Calculated properties

crystal, space group, theory, electron effective mass [mₑ]
lithium palladium selenide (Li₂PdSe₂), Cmc2₁, r²SCAN, 0.45
Cl1 Fe1 O2 Sb1, P1, r²SCAN+U+rVV10, 4.70
C₁₇H₁₃FO₄S, P1̄, r²SCAN+rVV10, 7.90
barium mercury manganese bromide (BaHgMnBr₄), P2₁/m, r²SCAN+U+rVV10, 1.90
KSmMgCl6, P-31c, r²SCAN+rVV10, 2.80
calcium lanthanum plutonium nitride (Ca₃La₂PuN₆), C2/m, r²SCAN, 8.30
C₃H₇ClFN, P2₁/c, r²SCAN+rVV10, 1.50
rubidium cobalt platinum sulfide (Rb₂Co₂PtS₄), Fmmm, r²SCAN, 1.60
strontium copper ruthenium oxide (Sr₁₀CuRu₄O₂₀), I4/m, r²SCAN, 4.90
C₁₄H₁₈N₂O₄S, P1̄, r²SCAN+rVV10, 5.50
tin iridium sulfide (SnIr₂S₅), P2/m, r²SCAN+rVV10, 1.40
AgReF6, R-3, r²SCAN, 11.00